tetragonal MgAgSn2 [P4/mmm] | HSE06 hybrid DFT | density of states N(E) averaged over approximately E_F ± 0.2 eV: 0.309 states/eV per atom | average Fermi velocity: 10.92 10⁵ m/s
tetragonal ZrGa2Al [I-4m2] | HSE06 hybrid DFT | density of states N(E) averaged over approximately E_F ± 0.2 eV: 0.248 states/eV per atom | average Fermi velocity: 8.313 10⁵ m/s | Hill shear modulus: 86.89 GPa | Young's modulus (Voigt–Reuss–Hill average): 206.3 GPa | C11: 199.2 GPa | C12: 98.24 GPa
CaAuZn2Sn [I4mm] | r2SCAN meta-GGA | density of states N(E) averaged over approximately E_F ± 0.2 eV: 0.397 states/eV per atom | Drude plasma energy ħω_p averaged over directions: 6.099 eV | ab-plane unscreened plasma frequency: 5.728 eV | ω_p ∥ c: 6.781 eV | bulk resistivity × MFP, directional mean: 12.12 10⁻¹⁶ Ω m² | ρ_0λ within the basal plane: 12.64 10⁻¹⁶ Ω m²
tetragonal Li2AgZn [P4/mmm], P = 6 GPa | HISS | density of states N(E) averaged over approximately E_F ± 0.2 eV: 0.261 states/eV per atom